Simulation summary

- SiHBr$_{2}$ + F⁺ + 2e⁻ channel in the electron ionization of gas-phase SiHFBr$_{2}$: CCSD(T)//ωB97X-D3(BJ) (remark: not checked against measurements) 0 K thermochemical threshold energy 23.87 eV
- gas-phase dissociative ionization e⁻ + ZnEt(tBu) → ZnEt⁺ + tBu + 2 e⁻: B2GP-PLYP-D3(BJ)//ωB97X-D3(BJ) (remark: not checked against measurements) 0 K thermochemical threshold energy 9.40 eV
- electron-impact fragmentation of SbOF$_{2}$ gas into the cation SbF$_{2}$⁺ and the atomic anion O⁻: r2SCAN-D4//ωB97X-D3(BJ) (remark: not checked against measurements) 0 K thermochemical threshold energy 10.55 eV
- the gas-phase dissociative electron attachment e⁻ + PtOCl2 → PtCl2⁻ + O: CCSD(T)//ωB97X-D3(BJ) (remark: not checked against measurements; a ground state's spin is unsure) 0 K thermochemical threshold energy -1.10 eV
- electron-impact fragmentation of FeCl(CO)$_{3}$ gas into the cation Fe(CO)$_{3}$⁺ and the atomic anion Cl⁻: ωB97M-V//ωB97X-D3(BJ) (remark: not checked against measurements; far from the other functionals; a ground state's spin is unsure) 0 K thermochemical threshold energy 6.69 eV
- gas-phase dissociative ionization e⁻ + SnMe2Br2 → SnMe2Br + Br⁺ + 2 e⁻: ωB97M-V//ωB97X-D3(BJ) (remark: not checked against measurements) 0 K thermochemical threshold energy 15.12 eV
- the gas-phase dissociative electron attachment e⁻ + Li(OH) → Li + OH⁻: PBE0-D3(BJ)//ωB97X-D3(BJ) (remark: not checked against measurements) 0 K thermochemical threshold energy 2.52 eV
- dissociative (e,2e) reaction of gas-phase MoH$_{2}$Cl$_{2}$ leading to atomic Cl and rearranged MoH$_{2}$Cl⁺: r2SCAN-D4//ωB97X-D3(BJ) (remark: not checked against measurements) 0 K thermochemical threshold energy 12.31 eV
- gas-phase dissociative electron attachment e⁻ + Pd(allyl)H → PdH + allyl⁻: ωB97M-V//ωB97X-D3(BJ) (remark: not checked against measurements) 0 K thermochemical threshold energy 1.51 eV
- gas-phase DEA reaction OsO$_{2}$F$_{2}$ + e⁻ → OsOF$_{2}$ + O⁻: ωB97M-V//ωB97X-D3(BJ) (remark: not checked against measurements) 0 K thermochemical threshold energy 2.96 eV
- gas-phase dissociative ionization e⁻ + RhCp(CO)(PH3) → RhCp(CO) + PH3⁺ + 2 e⁻: PBE0-D3(BJ)//ωB97X-D3(BJ) (remark: not checked against measurements; a ground state's spin is unsure) 0 K thermochemical threshold energy 11.80 eV
- gas-phase dissociative ionization e⁻ + Ru(Me-amd)2(CO)2 → Ru(Me-amd)(CO)2⁺ + Me-amd + 2 e⁻, Me-amd: N,N'-dimethylacetamidinato: B2GP-PLYP-D3(BJ)//ωB97X-D3(BJ) (remark: not checked against measurements; a ground state's spin is unsure) 0 K thermochemical threshold energy 10.43 eV
- gas-phase dissociative attachment (e + SeCl(SH) → SH⁻ + SeCl): r2SCAN-D4//ωB97X-D3(BJ) (remark: not checked against measurements) 0 K thermochemical threshold energy 0.20 eV
- electron-induced ion-pair dissociation of gaseous LaCl$_{3}$(OH$_{2}$) into H$_{2}$O⁺ and LaCl$_{3}$⁻: r2SCAN-D4//ωB97X-D3(BJ) (remark: not checked against measurements) 0 K thermochemical threshold energy 11.84 eV
- gas-phase EI fragmentation ZnH(NiPr$_{2}$) + e⁻ → [Zn(NiPr$_{2}$)]⁺ + H + 2e⁻: PBE0-D3(BJ)//ωB97X-D3(BJ) (remark: not checked against measurements; a ground state's spin is unsure) 0 K thermochemical threshold energy 10.19 eV
- gas-phase dissociative electron attachment e⁻ + GaMe2(hfac) → GaMe(hfac)⁻ + CH3, hfac: hexafluoroacetylacetonato: PBE0-D3(BJ)//ωB97X-D3(BJ) (remark: not checked against measurements; a ground state's spin is unsure) 0 K thermochemical threshold energy 1.23 eV